Computed values

Crystal & Symmetry & System & Theory & Result \\
\hline
beta-Si3N4 & P63/m & Os_Si defect, net charge 0 e & DFT (r2SCAN) & Bader effective charge of an individual N atom at a distance of 1.9 Å from the defect center -1.83 e; mean Bader charge on 3 N atoms at 2.0 Å from the defect centre -1.95 e; Bader effective charge of an individual N atom at a distance of 2.6 Å from the defect center -2.25 e; Bader effective charge of an individual Si atom at a distance of 2.8 Å from the defect center 3.08 e; mean Bader charge on 4 Si atoms at 3.0 Å from the defect centre 3.08 e; Bader effective charge of an individual Si atom at a distance of 3.1 Å from the defect center 3.09 e \\
(101) face of alpha-cristobalite SiO2 carrying 4.9 hydroxyls per square nanometre as single silanols & - & N atom (in a molecule with no bond to the surface; bonded to 2 C and Si; one of 2 alike) of intact adsorbed SiH(NMe2)3, coverage = 0.61/nm2 & r2SCAN on r2SCAN+rVV10 geometries & ground-state QTAIM charge of N -1.57 e; N Bader charge (core-hole state, incl. hole charge) -1.34 e; screening electrons gained by the adsorbate with the core hole (Bader count, which overstates charge transfer) 0.06; highest minus lowest initial-state N 1s core-level shift (CLS) among like atoms 0.07 eV \\